DFT results

loss of C<sub>2</sub>H<sub>5</sub>* from Zn(C<sub>2</sub>H<sub>5</sub>)* to leave Zn* on the Pt(111) facet / RPBE//rev-vdW-DF2 (remark: this method puts whole depositions too far uphill) / reaction energy with each species adsorbed separately 0.09 eV
surface step HCOOH* + Cl* → HCOO* + HCl* on an Mo(321) slab carrying 7.2 preadsorbed Cl atoms per nm², 1.11 nm² cell / rev-vdW-DF2 (remark: not checked against measurements; the layer rearranges into a higher form than its reference, and a lower one may exist) / reaction energy with each species adsorbed separately 1.23 eV
the reaction HCOOH* → HCOO* + H* on Ru(0001) precovered with 2.5 acac per nm², 1.59 nm² cell, acac: acetylacetonate / rev-vdW-DF2 (remark: not checked against measurements) / reaction energy with each species adsorbed separately -1.28 eV
reaction Al(iPr-amd)I* → AlI* + iPr-amd* on Al/Cu-terminated η2-CuAl(001) (axes b < c < a), iPr-amd: N,N'-diisopropylacetamidinate / RPBE//rev-vdW-DF2 (remark: this method puts whole depositions too far uphill) / reaction energy with each species adsorbed separately -0.26 eV
ZrO<sub>2</sub> glass, reaction Zr-O + H2S → Zr-SH + H-O of one molecule with one Zr-O bond, mean over 3 typical bonds / r2SCAN on r2SCAN+rVV10 geometries (remark: the same calculation in r2SCAN+rVV10 missed its lab check on reaction energies; a learned potential made the glass; the search is unsure in glasses with a metal; many such bonds gave no path; at some sites the attacked bond doesn't fully break) / energy of reaction from the separated gas molecule and glass, negative when energetically favored 1.77 eV
the reaction cyclo[C(O)CHCH2CHCHCHCHCH]* → cyclo[C(O)CCH2CHCHCHCHCH]* + H* on Rh(100) / optB88-vdW//rev-vdW-DF2 (remark: not checked against measurements) / reaction energy with each species adsorbed separately 0.62 eV
the reaction SiHCl3* → SiHCl2* + Cl* on Si-terminated NbSi2(10-12) precovered with 6.5 Br per nm², 1.53 nm² cell / optB88-vdW//rev-vdW-DF2 (remark: not checked against measurements; the surface itself rearranges) / reaction energy with each species adsorbed separately 0.70 eV
elementary step HfH(NH)Cl* → HfHCl* + NH* on HfN(100) with mixed Hf/N termination / rev-vdW-DF2 (remark: this method puts whole depositions too far uphill) / reaction energy with each species adsorbed separately 1.87 eV
the reaction ZrCl4* + AlH3* → AlH3Cl* + ZrCl3* on Al-terminated D023-ZrAl3(110) / optB88-vdW//rev-vdW-DF2 (remark: this method puts whole depositions too far uphill) / reaction energy with each species adsorbed separately 0.84 eV
SiFI2(ads) → SiI2(ads) + F(ads) on CoSi2(110) with mixed Co/Si termination / r2SCAN+rVV10//rev-vdW-DF2 (remark: not checked against measurements; an adsorbate has partly split) / reaction energy with each species adsorbed separately 0.36 eV
Ga<sub>2</sub>O<sub>3</sub> glass, reaction Ga-O + NH3 → Ga-NH2 + H-O of one molecule with one Ga-O bond, lowest found in a search over such bonds / r2SCAN on r2SCAN+rVV10 geometries (remark: the same calculation in r2SCAN+rVV10 missed its lab check on reaction energies; a learned potential made the glass; the search is unsure in glasses with a metal; the attacked bond doesn't fully break; includes a lasting rearrangement of the glass) / energy of reaction from the separated gas molecule and glass, negative when energetically favored -0.83 eV
reaction W(CH3)* → W* + CH3* on Si-terminated tetragonal WSi2(112) precovered with 14.5 Si per nm², 1.24 nm² cell / RPBE//rev-vdW-DF2 (remark: this method puts whole depositions too far uphill; the surface itself rearranges; an adsorbed state may be short-lived; the search may have missed a lower arrangement of the layer) / reaction energy with each species adsorbed separately -1.12 eV